Computed values

LiNbO3-type MgSiO₃ by DFT (r2SCAN) -> formation energy -2.85 eV per atom; vs observed: MgSiO3 (enstatite, Pbca): formation enthalpy = -1548.9 kJ/mol (298 K)
Ta₅V [No. 123], -3% strain applied along the [110] axis by DFT (r2SCAN) -> density of states within about 0.2 eV of the Fermi level 1.406 states/eV per atom, energy relative to the unstrained cell 7.587 meV/atom, uniaxial stress, positive in tension -4.646 GPa
RhPdAs [No. 129] by DFT-PBEsol -> phonon-limited resistivity at 300 K 25.4 μΩ cm
LaY₃Pd₄O₁₀ [No. 6] by DFT (r2SCAN) -> static dielectric constant 17.6
RbMgAsBr₃Cl₃ [No. 1] by PET-OMat-S (machine-learned potential) -> volume 33.5 Å³ per atom
Mg3Cd2HgTe6 [P3m1] by hybrid DFT (HSE06) -> theoretical smallest direct gap 1.408 eV
CaAu₄Sb₂ [No. 166] by mBEEF -> formation energy -0.43 eV per atom
delafossite PdCoO₂, under 2.5 GPa pressure by SevenNet-l3i5 (machine-learned potential) -> volume 11.3 Å³ per atom
Ta4C2Se2TeS [Cm] by rVV10 -> volume 18.3 Å³ per atom
Mo₂WSi₆ [No. 21] by DFT (r2SCAN) (remark: without LO-TO splitting) -> highest zone-center phonon 423 cm⁻¹
MgPtAs [No. 216] by N12 -> lowest optical phonon at the zone centre (negative if imaginary) 115.6 cm⁻¹
AgAl5 [Pmmm] by DFT (LDA) -> volume 15.9 Å³ per atom
KRbH₂F₄ [No. 97], under 8 GPa pressure by PET-MAD-S 1.6 (machine-learned potential) -> volume 12.2 Å³ per atom
Zr2FeRh [Cmmm] by vdW-DF-cx -> density of states within about 0.4 eV of the Fermi level 0.752 states/eV per atom, spin polarisation near the Fermi level 25.09 %, largest spin moment on one atom 1.075 μB
Mg2Si2PSbAs2 [C2], +3% biaxial strain in the (001) plane, other dimensions held by DD-RSH-CAM -> theoretical band gap 1.55 eV
GeBi₂STe₃ [No. 160] by r²SCAN+rVV10 -> volume 30.5 Å³ per atom
BiSbSeTe2 [P2/m], +1.5% uniaxial strain along [010] by PET-OMAD-S+D3(BJ) (machine-learned potential) -> lowest optical phonon at the zone centre (negative if imaginary) 48.11 cm⁻¹
ordered Ta₀.₇₅Nb₀.₂₅Pt [No. 42] by DFT-PBEsol -> density of states within about 0.4 eV of the Fermi level 0.759 states/eV per atom, shear modulus (Hill average) 122.6 GPa, Young's modulus (Hill average) 318.8 GPa, highest zone-centre vibration of the computed cell 231.7 cm⁻¹, energy of mixing from NbPt and TaPt in the Pmma structure -2.470 meV/atom, Poisson's ratio (Hill average) 0.300
Ti₃Fe₂Ga₃ [No. 189] by DFT (r2SCAN) (remark: without LO-TO splitting) -> highest zone-center phonon 285 cm⁻¹
GaB₂As₂Sb [No. 156] by PET-MAD-S 1.6 (machine-learned potential) (remark: without LO-TO splitting) -> highest zone-center phonon 647 cm⁻¹
NaCuC₂ [No. 123], (110) in-plane biaxial strain of -2% by hybrid DFT (HSE06) -> theoretical smallest direct gap 2.023 eV
Ta₂Al₃Si [No. 69] by OFR2 -> volume 19.9 Å³ per atom
ordered InP₀.₇₅Sb₀.₂₅ [No. 121] by N12 -> lowest optical phonon at the zone centre (negative if imaginary) 60.03 cm⁻¹
Al4Sb3As [R-3m], at 6 GPa by r²SCAN+SOC -> volume 20.6 Å³ per atom